Simulation summary

Compound	Space group	Case	Theory	Remark	Result
SnSeTe	P3m1	-	optB88-vdW	-	elastic constant C13 40.88 GPa; elastic constant C33 56.56 GPa; elastic constant C44 4.65 GPa; Poisson's ratio (Hill average) 0.408
InAl2As2P	P3m1	-	DFT (PBEsol)	-	elastic constant C13 38.13 GPa; elastic constant C33 134.6 GPa; elastic constant C44 32.05 GPa; Poisson's ratio (Hill average) 0.279; Vickers hardness (empirical estimate) 5.515 GPa; longitudinal speed of sound in a polycrystal 5.393 km/s
LuLaO3	#194	-	DFT (PBE)	-	elastic constant C13 84.34 GPa; elastic constant C33 194.6 GPa; elastic constant C44 64.72 GPa; Poisson's ratio (Hill average) 0.303; longitudinal speed of sound in a polycrystal 5.365 km/s; transverse speed of sound in a polycrystal 2.850 km/s
NbP	P-6m2	on the lattice of MoP	DFT (PBEsol)	-	elastic constant C13 257.9 GPa; elastic constant C33 553.2 GPa; elastic constant C44 267.6 GPa; Poisson's ratio (Hill average) 0.301; longitudinal speed of sound in a polycrystal 8.036 km/s; transverse speed of sound in a polycrystal 4.284 km/s
ScSbSTe2	#160	-	PBE+D3(BJ)	-	elastic constant C13 18.49 GPa; elastic constant C33 50.10 GPa; elastic constant C44 22.55 GPa; Poisson's ratio (Hill average) 0.243
InGaS2	R3m	-	PBE+D3(BJ)	-	elastic constant C13 11.42 GPa; elastic constant C33 37.62 GPa; elastic constant C44 11.68 GPa
TaZrN2	#164	-	DFT (PBE)	-	elastic constant C13 140.5 GPa; elastic constant C33 604.2 GPa; elastic constant C44 167.3 GPa; Poisson's ratio (Hill average) 0.225; longitudinal speed of sound in a polycrystal 6.882 km/s; transverse speed of sound in a polycrystal 4.101 km/s
YLaSe3	#156	-	DFT (PBEsol)	-	elastic constant C13 49.60 GPa; elastic constant C33 53.86 GPa; elastic constant C44 36.16 GPa; Poisson's ratio (Hill average) 0.382; longitudinal speed of sound in a polycrystal 3.651 km/s; transverse speed of sound in a polycrystal 1.595 km/s
YGa2InN4	#111	-	DFT (PBEsol)	-	elastic constant C13 125.0 GPa; elastic constant C33 209.2 GPa; elastic constant C44 60.24 GPa
W2SrBaO8	#82	-	DFT (PBEsol)	-	elastic constant C13 44.83 GPa; elastic constant C33 90.64 GPa; elastic constant C44 28.42 GPa; Poisson's ratio (Hill average) 0.315; longitudinal speed of sound in a polycrystal 4.037 km/s; transverse speed of sound in a polycrystal 2.098 km/s
Mo2W2S7Te	#156	-	GFN1-xTB (tight binding)	-	elastic constant C13 16.37 GPa; elastic constant C33 103.4 GPa; elastic constant C44 12.37 GPa; Poisson's ratio (Hill average) 0.261
Al2AsBi	P3m1	on the lattice of Al2AsSb	DFT (PBE)	doubtful	elastic constant C13 32.61 GPa; elastic constant C33 119.6 GPa; elastic constant C44 21.82 GPa
Al2AsSb	R3m	-	DFT-LDA	-	elastic constant C13 32.61 GPa; elastic constant C33 127.9 GPa; elastic constant C44 32.25 GPa
ZrHfN2	#123	constrained to the HfTiN2 lattice	DFT (PBE)	-	elastic constant C13 146.1 GPa; elastic constant C33 897.7 GPa; elastic constant C44 129.8 GPa; Poisson's ratio (Hill average) 0.281; longitudinal speed of sound in a polycrystal 7.585 km/s; transverse speed of sound in a polycrystal 4.189 km/s
Ag2O	#164	constrained to the Ag2F lattice	revPBE+D3(BJ)	-	elastic constant C13 43.20 GPa; elastic constant C33 111.4 GPa; elastic constant C44 16.90 GPa; Poisson's ratio (Hill average) 0.348; longitudinal speed of sound in a polycrystal 3.460 km/s; transverse speed of sound in a polycrystal 1.669 km/s
Sc2S2Se	#164	-	PBE+D3(BJ)	-	elastic constant C13 14.15 GPa; elastic constant C33 39.91 GPa; elastic constant C44 0.65 GPa; Poisson's ratio (Hill average) 0.417
Ag2ClF	#123	-	DFT (PBE)	-	elastic constant C13 40.54 GPa; elastic constant C33 89.00 GPa; elastic constant C44 2.82 GPa; Poisson's ratio (Hill average) 0.440; longitudinal speed of sound in a polycrystal 3.044 km/s; transverse speed of sound in a polycrystal 0.996 km/s
TaHfC2	#123	-	DFT (PBE)	-	elastic constant C13 112.9 GPa; elastic constant C33 638.6 GPa; elastic constant C44 186.8 GPa; Poisson's ratio (Hill average) 0.202; longitudinal speed of sound in a polycrystal 6.465 km/s; transverse speed of sound in a polycrystal 3.952 km/s
gamma AlTi	-	-	DFT (PBE)	-	elastic constant C13 84.01 GPa; elastic constant C33 170.5 GPa; elastic constant C44 112.2 GPa
TiSiO4	#164	-	DFT (PBEsol)	-	elastic constant C13 90.47 GPa; elastic constant C33 215.3 GPa; elastic constant C44 20.71 GPa
AlB2-type YB2	#191	-	r2SCAN meta-GGA	-	elastic constant C13 78.61 GPa; elastic constant C33 353.0 GPa; elastic constant C44 167.2 GPa; Poisson's ratio (Hill average) 0.141; longitudinal speed of sound in a polycrystal 8.657 km/s; transverse speed of sound in a polycrystal 5.596 km/s
W2SiC	#123	-	DFT (PBE)	-	elastic constant C13 120.3 GPa; elastic constant C33 486.7 GPa; elastic constant C44 36.69 GPa; Poisson's ratio (Hill average) 0.358; longitudinal speed of sound in a polycrystal 5.199 km/s; transverse speed of sound in a polycrystal 2.442 km/s
Li3SbTe3S	#160	-	DFT (PBE)	-	elastic constant C13 4.39 GPa; elastic constant C33 10.11 GPa; elastic constant C44 5.29 GPa
Al3InO6	#148	-	r2SCAN meta-GGA	-	elastic constant C13 74.89 GPa; elastic constant C33 328.5 GPa; elastic constant C44 79.12 GPa; Poisson's ratio (Hill average) 0.253; longitudinal speed of sound in a polycrystal 8.490 km/s; transverse speed of sound in a polycrystal 4.881 km/s